Calculated properties

formula, space group, theory, net magnetization [μ_B/atom]
Fe1 Li1 Mg1 O3, "Imm2, No. 44", LDA+U, 0.00